DFT results

With DFT (PBEsol), we obtain for the niobium vanadium oxide NbVO₅ (space group Cc, #9) a lattice constant a of 12.33 Å, a lattice constant b of 4.775 Å and a lattice constant c of 5.491 Å. Calculations on substitutional P on the Se site (site 3 of 4) in indium gallium selenide In₃GaSe₄ (space group P3m1, #156) (1/16 substitution) with PBE+D3 (remark: doubtful: the moment doesn't fit the electron count, so bands are partly filled on this k-mesh) yield a net spin moment of the cell of 0.549 μB and a largest spin moment on one atom of 0.112 μB. Calculations on the (112̄0) facet of CoNiCu intermetallic (space group P3m1, #156) (t_film = 6.2 Å) with DFT (PBEsol) yield a net moment of 0.83 μB/atom. Calculations on a neutral Hg-on-Ga antisite (site 1 of 2) in defect chalcopyrite mercury gallium selenide (supercell size: 35 atoms, reference: pure elements) with PET-OMat-S (machine-learned potential) yield a defect formation energy of 1.68 eV. With WC, we obtain for the (100) surface of rutile TiO2 (space group P42/mnm) (7.0 Å film) a calculated smallest direct gap of 1.902 eV. Measurements on bulk TiO2 (rutile, P42/mnm) find a smallest direct gap of 3.2 eV. Calculations on the tungsten chromium phosphide WCr₂P₃ (space group P6̄m2, #187) with MACE-MPA-0 (machine-learned potential) yield an energy of formation of -0.44 eV/atom. Calculations on the (100) surface of Ni2AlAs (space group Pmn21) (10.6 Å film) with DFT (PBE) yield a density of states at the Fermi level of 0.496 states/eV per atom. With PBE0@PBE, we obtain for a neutral Se-on-Te antisite in Cd₂SeTe (space group P3m1, #156) (supercell size: 36 atoms) a calculated widest gap near the Fermi level of 1.814 eV and a calculated gap between filled and empty levels of 1.814 eV. Calculations on the tetragonal zircon bismuth vanadate (110) surface (t_film = 10.3 Å) with HSEsol yield an ionization energy of 8.60 eV. Calculations on substitutional C on the N site (site 1 of 6) in yttrium scandium indium nitride YSc₂In₃N₆ (space group P3m1, #156) (1/18 substitution) with DFT (PBEsol) yield a lattice constant a of 3.304 Å, a lattice constant c of 15.82 Å, a mean distance from the doped site to its 6 nearest neighbours of 2.338 Å and a change in volume per atom of 0.647 %. With DFT (r2SCAN), we obtain for the Al₂AsN (010) surface (space group Cm, #8) (t_film = 5.4 Å) a calculated smallest direct gap of 1.461 eV. Calculations on a sheet of ZnI2 (space group P42/nmc) (1 layer) with r2SCAN+D3(BJ) yield an electron affinity of 2.96 eV. Calculations on the (100) facet of magnesium tantalum niobium oxide MgTaNbO₆ (space group P4̄2₁m, #113) (t_film = 7.1 Å) with DFT (PBEsol) yield an ionization energy of 7.93 eV. With DFT (LDA), we obtain for a 2D slab of W₂S₃Se (space group P2₁/m, #11) (layer count 2) an electron affinity of 4.36 eV. With DFT (PBE), we obtain for TaVNbN3 (space group P3) a volume of 10.9 Å³/atom. Calculations on the yttrium lead vanadium oxide YPb₂VO₆ (space group Amm2, #38) with DFT (PBEsol) yield a transverse speed of sound in a polycrystal of 1.729 km/s and an elastic Debye temperature of 233.7 K. With PET-OMat-S (machine-learned potential), we obtain for the (010) facet of tantalum niobium nitride TaNb₂N₃ (space group Amm2, #38) (t_film = 8.9 Å) a surface energy of 2.69 J/m2. Calculations on the sodium bismuth fluoride (112̄0) surface (space group R3̄m, #166) (t_film = 6.2 Å) with DFT (PBE) yield a mean distance to the nearest neighbour of 2.289 Å, a distance between the film's outermost nuclei of 3.961 Å and a shortest distance between two atoms of 2.228 Å. Calculations on rutile hafnium oxide with DFT (PBEsol) yield an energy of formation of -3.61 eV/atom. In experiments on HfO2 (monoclinic, P21/c), the formation enthalpy is -1144.7 kJ/mol (298 K). Calculations on ReMoS₂Se₂ (space group Cm, #8) with PBE+D3(BJ) yield an energy of formation of -0.55 eV/atom. With DFT (PBEsol), we obtain for substitutional In on the Si site (site 2 of 13) in GeSi₁₃ (space group P1, #1) (1/26 substitution) a lattice constant a of 3.849 Å, a lattice constant b of 6.721 Å, a lattice constant c of 11.71 Å, a mean distance from the doped site to its 4 nearest neighbours of 2.552 Å and a change in volume per atom of 1.902 %. With DFT (r2SCAN), we obtain for the germanium carbide (112̄0) surface (space group R3̄m, #166) (t_film = 9.8 Å) a work function of 4.63 eV. Calculations on the cobalt nickel aluminum oxide CoNiAl₂O₆ (space group R3, #146) with PET-OMat-S (machine-learned potential) yield a transverse speed of sound in a polycrystal of 4.713 km/s and an elastic Debye temperature of 749.2 K. With MACE-MPA-0 (machine-learned potential), we obtain for a neutral I vacancy in Ba₂OI₂ (space group Ibam, #72) (supercell size: 30 atoms, reference: pure elements) a defect formation energy of 3.02 eV.